{"formula": "zinc-blende GaP", "sg": "F-43m", "case": "P on Ga's site, net spin 0 μB at charge 0 and 1 μB at charge -1", "xc": "DD-r²SCAN", "remark": "other motions may carry the capture; such barriers missed their lab check, and real ones can be far lower", "E_b (Marcus), hole capture, q = -1 [eV]": 2.23}
{"formula": "gaseous Ru(allyl)(CO)", "case": "name: (allyl)(carbonyl)ruthenium", "xc": "binary-encounter-Bethe (BEB) theory on G0W0 levels//ωB97X-D3(BJ)", "remark": "not checked against measurements", "Maxwellian electron-impact ionization rate coefficient at T_e = 2 eV [m³/s]": 1.2e-15, "Maxwellian electron-impact ionization rate coefficient at T_e = 3 eV [m³/s]": 6.9e-15, "Maxwellian electron-impact ionization rate coefficient at T_e = 5 eV [m³/s]": 3.4e-14, "Maxwellian electron-impact ionization rate coefficient at T_e = 10 eV [m³/s]": 1.5e-13}
{"formula": "a-In–Ga–Zn–O with cation ratio In:Ga:Zn = 5:1:6", "case": "O atom (bonded to 2 In and 1 Zn; 2.89 Å from the defect) at an O vacancy with one H 2.7 Å away (charge -1; as H on metal; the missing O was bonded to 1 In, 1 Ga and 1 Zn; the metals nearest to the vacant site are Ga at 1.6 Å, Zn at 1.7 Å, In at 2.3 Å, Zn at 3.2 Å and Zn at 3.7 Å)", "xc": "r²SCAN", "remark": "not checked against measurements; a learned potential made the glass; it may ionize in a larger cell; metals trap two of the electrons, and in HSE06 such forms are almost never as stable as charge +1; without the cell's charged background, about 0.2 eV higher per unit of positive charge; with the core hole its sign may differ", "initial-state ΔBE(O 1s) vs. the O mean in the defect-free film [eV]": -0.23, "initial-state contribution to the O 1s binding energy shift, referenced to the same atom with no defect present [eV]": 0.01}
{"formula": "short-circuited Pt/o-Hf₀.₅Zr₀.₅O₂/Pt heterostructure (polar Pca2_1 phase, all layers (111)-oriented)", "case": "6 cation planes thick, ordered alloy, fcc Pt strained to fit the film, abrupt single-domain model, polarization counted from cubic fluorite, with 1/2 O added and 1/2 H added for each outermost cation at its top interface, polarized away from the top interface, at the interface that the polarization points away from", "xc": "r²SCAN+rVV10", "remark": "not checked against measurements; an electrode reconstructed", "height of the first electrode layer above the film's outermost cations [Å]": 3.63, "electrode rumpling (first atomic layer) [Å]": 0.25, "Bader charge summed over the near half of the electrode, per interface area [e/nm²]": 2.51, "mean QTAIM charge of the outermost H atoms in the film [e]": 0.64, "mean QTAIM charge of the outermost O atoms in the film [e]": -1.21, "maximum height of the film's H atoms above its outermost cation plane [Å]": 1.60}
{"formula": "non-crystalline In-Ga oxide of metal composition In:Ga = 1:5", "case": "O atom (bonded to 1 In and 2 Ga; to 1 In and 3 Ga without the defect; 2.75 Å from the defect) at an O vacancy holding one H (charge -1; as H on metal; the missing O was bonded to 1 In and 2 Ga; nearest metals Ga at 1.7 Å, In at 1.9 Å, Ga at 2.1 Å, Ga at 3.1 Å and Ga at 3.6 Å)", "xc": "r²SCAN", "remark": "not checked against measurements; a learned potential made the glass; metals trap two of the electrons, and in HSE06 such forms are almost never as stable as charge +1; without the cell's charged background, about 0.2 eV higher per unit of positive charge; with the core hole its sign may differ", "initial-state ΔBE(O 1s) vs. the O mean in the defect-free film [eV]": 0.04, "initial-state contribution to the O 1s binding energy shift, referenced to the same atom with no defect present [eV]": -0.77}
{"formula": "NiCl₂(ads) → NiCl(ads) + Cl(ads) on NiSi₂(111) (Si termination, Ni precoverage 15.6 nm⁻²)", "case": "A = 1.15 nm²", "xc": "r²SCAN+rVV10//rev-vdW-DF2", "remark": "the same calculation in rev-vdW-DF2 missed its lab check on clean surfaces' barriers", "activation barrier relative to the adsorbed reactant [eV]": 0.44, "activation energy of the reverse reaction from the separately adsorbed products [eV]": 0.03, "apparent activation energy relative to the gas-phase reactant [eV]": -3.06}
{"formula": "cubic Ta", "sg": "Im3̄m", "case": "iridium atoms randomly occupying tantalum lattice sites, concentration of 12.0 per 100 host sites", "xc": "GGA-PBEsol", "minimum Ir–Ir nearest-neighbor distance [Å]": 2.84, "smallest separation between any iridium atom and its nearest tantalum neighbour [Å]": 2.67, "minimum Ta–Ta nearest-neighbor distance [Å]": 2.70}
{"formula": "bare Al(111)", "case": "W atom (bonded to 6 F, and to Al of the surface) of intact adsorbed WF6, coverage 0.91 per nm²", "xc": "r²SCAN on r²SCAN+rVV10 geometries", "remark": "partly dissociated, with a bond stretched by over 18%; at best metastable, as a reacted form is lower", "Bader effective charge of tungsten in the ground state [e]": 2.12, "q_Bader(W) with the core hole (hole charge included) [e]": 1.88, "m_spin at the W site (ground state) [μB]": -0.70, "W local spin moment in the core-ionized state [μB]": -1.63, "increase in the adsorbate's Bader electron population with the core hole (an overestimate of the charge transfer)": 1.14}
{"formula": "decomposition of surface-bound NH₃ to surface-bound NH₂ and hydrogen adatom on Ir(100)", "xc": "r²SCAN+rVV10//rev-vdW-DF2", "remark": "the same calculation in rev-vdW-DF2 missed its lab check", "activation barrier relative to the adsorbed reactant [eV]": 1.04, "apparent activation energy relative to the gas-phase reactant [eV]": -0.51}
{"formula": "non-crystalline Ga-Zn oxide of metal composition Ga:Zn = 1:2", "case": "O atom (bonded to 1 Ga and 2 Zn; 3.63 Å from the defect) at an O vacancy (charge 0; the missing O was bonded to 1 Ga and 2 Zn; nearest metals Zn at 1.3 Å, Ga at 1.6 Å, Zn at 2.2 Å, Zn at 3.4 Å and Ga at 3.4 Å)", "xc": "r²SCAN", "remark": "such values missed their lab check; a learned potential made the glass", "oxygen-17 quadrupolar coupling C_Q [MHz]": 5.08, "asymmetry parameter of the nuclear quadrupole interaction": 0.21}
{"formula": "hexagonal TiB₂", "sg": "P6/mmm", "case": "C interstitial defect (Cᵢ), alternative low-energy configuration, C coordinated to 2 B and 3 Ti, 1.61 Å from the closest B site of the defect-free lattice", "xc": "r²SCAN+rVV10 on rescaled r²SCAN geometries", "remark": "not checked against measurements", "E − E_min, E_min being r2SCAN's most stable C site (2 B neighbours, host B off its ideal sites), without zero-point correction [eV]": 0.09}
{"formula": "HfZrO4", "sg": "P-1", "case": "Cd on Zr's site, an ordered alloy, with the pure elements as reservoirs", "xc": "HSE06", "remark": "a hybrid suits this metal reservoir poorly; not checked against measurements", "formation energy (E_F = E_g/2) [eV]": 8.37, "stable charge state q at midgap E_F [e]": -2, "formation energy (charge +1, Fermi level at VBM) [eV]": 10.21, "formation energy (charge 0, Fermi level at VBM) [eV]": 11.30, "formation energy (charge -2, Fermi level at VBM) [eV]": 13.82}
{"formula": "first intermediate in the aqueous cleavage of the Si-O bond of Si(OSi(OH)3)2(OH)-OSi(OH)3 (a cluster model of SiO2) by water (helped by H3PO4)", "case": "3 further explicit waters, etchant at 1 mol/L, associative path; at this point: adduct", "xc": "B3LYP-D4/C-PCM", "silicon–oxygen separation along the bond to the leaving group [Å]": 1.752}
{"formula": "a single Co adatom at a B step (with a triangular microfacet) of Au(111)", "xc": "GGA-PBEsol", "remark": "the same calculation in r2SCAN+rVV10 missed its lab check on barriers", "terrace migration energy for hopping, upper terrace [eV]": 0.099, "edge-diffusion activation barrier at the lower step edge (hop mechanism) [eV]": 0.347, "activation energy for hopping down over the step edge, starting at the upper edge [eV]": 0.535, "Ehrlich-Schwoebel (ES) barrier, hopping mechanism, as descent saddle minus terrace saddle [eV]": 0.336, "energy barrier for an adatom at the upper step edge to descend by exchange with a step-edge atom [eV]": 0.101, "saddle-point energy for step descent by exchange relative to the terrace-diffusion saddle point [eV]": -0.098}
{"formula": "the reaction Ti(CH3)* + H* → Ti* + CH4* on Si/Ti-terminated C54-TiSi2(131) (axes a < b < c)", "xc": "harmonic transition-state theory on RPBE//rev-vdW-DF2", "remark": "the saddle is only one stage's, and another may be higher; DFT didn't follow the whole path", "log10 of the site-normalized forward rate constant in s⁻¹ at unit coverages, 200 °C": 4.8, "log10 of the site-normalized forward rate constant in s⁻¹ at unit coverages, 300 °C": 6.4, "log10 of the site-normalized forward rate constant in s⁻¹ at unit coverages, 400 °C": 7.4, "log₁₀(k_−1/s⁻¹), reverse step, per site with θ = 1 for each reacting adsorbate, T = 300 °C": 6.6}
{"formula": "alpha-Al₂O₃", "sg": "R3̄c", "case": "Y–C defect pair (YAl–CAl), charge +2, spin 1/2, about C1 symmetry, nucleus: Y with 6 O at 2.02 to 2.38 Å, part of the defect, 4.23 Å from the atom with the most spin", "xc": "PBEsol on HSE06 geometries", "remark": "the isotropic part lacks core polarization", "⁸⁹Y isotropic hyperfine coupling constant [MHz]": -8.15, "anisotropic ⁸⁹Y hyperfine parameter b (A∥ = a + 2b) [MHz]": -2.46}
{"formula": "β-Si₃N₄", "sg": "P6₃/m", "case": "Ti–Si defect pair (TiSi–SiN), charge 0, spin 1/2, on the N site with 3 Si at a mean 1.73 Å, about Cs symmetry, nucleus: Si with 4 N at 1.71 to 1.75 Å, 3.62 Å from the atom with the most spin, mean of 2 alike", "xc": "HSE06", "remark": "the isotropic part lacks core polarization", "²⁹Si isotropic hyperfine coupling constant [MHz]": -4.92, "²⁹Si dipolar hyperfine coupling T (A∥ = a_iso + 2T) [MHz]": -0.50}
{"formula": "second transition state in the aqueous cleavage of the Si-O bond of Si(OSiH3)3-OSiH3 (a cluster model of SiO2) by F⁻ with NH4⁺", "case": "3 further explicit waters, etchant at 1 mol/L, its parts already together, associative path; at this point: Si-O breaks", "xc": "ωB97M-V/SMD//B3LYP-D4", "WBI of the Si–O bond to the leaving group": 0.16, "IAO charge on the central Si atom [e]": 1.95, "IAO charge q(O) of the leaving atom [e]": -1.02}
{"formula": "tetragonal perovskite BaTiO₃", "case": "Er on the Ti site (ErTi)", "xc": "r²SCAN", "remark": "the perfect host is probably unstable at 0 K", "distance between Er and its nearest neighbor O in the +1 charge state [Å]": 2.12, "displacement of Er from the lattice site in charge state +1 [Å]": 0.07}
{"formula": "zinc-blende InP", "sg": "F-43m", "case": "C on P's site next to a vacancy of P, charge +2, atom: C with 4 In at 2.17 to 2.27 Å, part of the defect", "xc": "PBEsol ΔSCF on r²SCAN geometries", "remark": "such values missed their lab check; one k-point can split like atoms by about 0.3 eV", "C 1s XPS chemical shift vs. C on the P site (q = -1) [eV]": 0.78}
{"formula": "aqueous-phase rupture of the Si-H bond of Si(OSiH₃)(SiH₃)₂-H (Si native oxide cluster) by OH⁻ accompanied by N(CH₃)₄⁺", "case": "microsolvated by 3 additional H2O, c(preassociated etchant) = 1 mol/L, associative path", "xc": "PBE0-D3(BJ)/SMD//B3LYP-D4", "remark": "this method missed its lab check", "Gibbs free energy of the reactant complex relative to the separated reactants at 25 °C [kJ mol⁻¹]": 26.0, "relative Gibbs energy of TS1 (Si-O bond forming and H transfer, 25 °C, separated reactants taken as zero) [kJ mol⁻¹]": 29.8, "relative Gibbs energy of intermediate 1 (adduct, 25 °C, separated reactants = 0) [kJ mol⁻¹]": 6.7, "ΔG(separated reactants → Int2) at 25 °C, with the bond cleaved and a new substituent on the central atom [kJ mol⁻¹]": 16.7, "G(product complex) − G(separated reactants) at 25 °C [kJ mol⁻¹]": -82.4}
{"formula": "a shorted capacitor of polar (Pca21) HfO2 (001) between N-ended TiN(111) electrodes", "case": "8 cation planes thick, rock-salt TiN strained to fit the film, abrupt single-domain model, polarization counted from cubic fluorite", "xc": "r²SCAN+rVV10", "remark": "not checked against measurements; an electrode reconstructed", "zero-field P_z of the mid-film structure (cubic fluorite reference) [μC/cm2]": 69.9, "mid-film electric displacement [μC/cm2]": 74.7, "out-of-plane strain at the film centre with respect to bulk constrained to the same in-plane lattice [%]": -0.8}
{"formula": "monoclinic Ga₂O₃", "sg": "C2/m", "case": "decohesion between adjacent (010) planes, β-Ga2O3 structure, b < c < a, β = 104°", "xc": "r²SCAN", "remark": "this method missed its lab check; a lower structure may be missing; may depend on the slab's thickness; the clean faces are a reconstruction, which may need heat to form; leaves out plastic flow and lattice trapping", "Griffith fracture toughness K_Ic (min. over crack front orientations) [MPa m^0.5]": 0.85, "Griffith K_Ic for the toughest crack-front direction [MPa m^0.5]": 0.94}
{"formula": "trigonal Ta₂C", "sg": "P3̄m1", "case": "Ir interstitial defect (Irᵢ)", "xc": "r²SCAN", "remark": "not checked against measurements", "E_sol(Ir) vs. bulk Ir [eV]": 5.45}
{"formula": "amorphous ZrO₂ film on amorphous SiO₂", "case": "O atom (bonded to 3 Zr at 1.97 to 2.60 Å; 1.5 Å from the defect's centre; 2.1 Å into the amorphous ZrO2 from the interface) at an O vacancy (charge 0; 2.8 Å into the amorphous ZrO2 from the interface) in a stack", "xc": "HSE06 ΔSCF", "remark": "atoms' shifts narrowly missed their lab check; one small model of the interface; includes a wider rearrangement of the stack; atoms move off their sites", "oxygen 1s binding energy minus its average over the interior of the amorphous ZrO₂ lacking the defect [eV]": -0.48}
{"formula": "single magnesium adatom at an A-type step, with its square microfacet, on Os(0001)", "xc": "RPBE", "ΔE(terrace → step foot) [eV]": -0.896}
{"formula": "amorphous In₂O₃ (a-In₂O₃)", "case": "In atom (bonded to 6 O; 3.31 Å from the defect) at interstitial H (charge -1; as a hydroxyl; nearest metals In at 2.5 Å, In at 2.6 Å, In at 2.8 Å, In at 2.9 Å and In at 3.3 Å)", "xc": "r²SCAN", "remark": "such values missed their lab check, which had only other elements; a learned potential made the glass; it may ionize in a larger cell; metals trap two of the electrons, and in HSE06 such forms are almost never as stable as charge +1; the sign means little, as η is near 1", "¹¹⁵In C_Q [MHz]": 206, "asymmetry parameter of the nuclear quadrupole interaction": 0.92}
{"formula": "hydroxylated m-ZrO₂(1̄11) slab with 4.5 bridge-bonded OH per nm² of surface", "case": "Se atom (in HSe; bonded to H, and to Zr of the surface; accepting 2 H bonds from O) of reacted H2Se (split into HSe (on Zr) and H (on O)), 0.75 nm⁻² coverage", "xc": "r²SCAN on r²SCAN+rVV10 geometries", "remark": "other products may be lower", "Bader effective charge of selenium in the ground state [e]": -0.51, "q_Bader(Se) with the core hole (hole charge included) [e]": -0.15, "increase in the adsorbate's Bader electron population with the core hole (an overestimate of the charge transfer)": 0.30}
{"formula": "aqueous germanium–germanium bond oxidation in the GeH₂(GeH₃)–GeH₃ cluster model of Ge with HO₂⁻ as the oxidant", "case": "[etchant] = 1 mol/L, no additional explicit waters, single-step oxidation", "xc": "ωB97M-V/C-PCM//B3LYP-D4", "remark": "this method missed its lab check; with so few waters the separated reactants lie too high, so the etchant seems too reactive", "Gibbs free energy of the reactant complex relative to the separated reactants at 25 °C [kJ mol⁻¹]": 29.0, "transition-state Gibbs free energy relative to separated reactants, formation of 2 Ge-O bonds with Ge-Ge and O-O cleavage at 25 °C [kJ mol⁻¹]": 55.2, "G(product complex) − G(separated reactants) at 25 °C [kJ mol⁻¹]": -336.7}
{"formula": "fluorinated bixbyite Y₂O₃(111) at a bridging F coverage of 3.1 nm⁻²", "case": "etch step *YF + *O + HF(g) + HF(g) → *YF-F + *O-H + HF(g) (HF splitting its H-F bond over YF and O, with a second HF as the proton's relay), at a site with one Y that starts bonded to O at 2.21, O at 2.27, O at 2.30, O at 2.32, O at 2.34 and F at 2.40 Å, 1.94 nm² cell", "xc": "r²SCAN+rVV10", "remark": "not checked against measurements", "ΔE (separated reactants → separated products) [eV]": -1.59, "E(separated products) − E(separated reactants) at the best site found [eV]": -1.73, "reaction energy from separated reactants to adsorbed products [eV]": -2.36, "E_des of the gaseous product [eV]": 0.77}
{"formula": "OH-terminated amorphous HfO₂ (6.7 OH nm⁻²)", "case": "surface Hf atom (bonded to 6 O, and to N of the adsorbate; 3.0 Å below the adsorbate-free surface's top heavy atom) beside intact adsorbed Al(NMe2)3, 0.84 nm⁻² coverage", "xc": "HSE06 ΔSCF on r²SCAN+rVV10 geometries", "remark": "its lab check passed, but had no case like this; one small patch, and a learned potential made the glass; its calibration, in a metal, may not carry over; at best metastable, as a reacted form is lower; less sure for a transition metal in a compound", "E_B(Hf 4f7/2) (adsorbate-free surface E_vac = 0, calibrated to one experimental line) [eV]": 20.90}
{"formula": "reaction CoCp(CO)2* → Co(cyclo[CCHCHCHCH])(CO)2* + H* on Si-terminated CoSi2(111) precovered with 2.0 (Cp) per nm²", "case": "A = 1.49 nm²", "xc": "harmonic transition-state theory on r²SCAN+rVV10//rev-vdW-DF2", "remark": "the same calculation in rev-vdW-DF2 missed its lab check on clean surfaces' barriers; the layer rearranges into a higher form than its reference, and a lower one may exist; the search may have missed a lower arrangement of the layer; may be too fast, as any rise to the separated fragments isn't counted", "base-10 logarithm of the forward reaction rate constant in s⁻¹ at 200 °C": 1.6, "base-10 logarithm of the forward reaction rate constant in s⁻¹ at 300 °C": 3.5, "base-10 logarithm of the forward reaction rate constant in s⁻¹ at 400 °C": 4.9, "log10(s_r) at 300 °C, with s_r the reactive sticking coefficient without blocking by the layer": -3.8}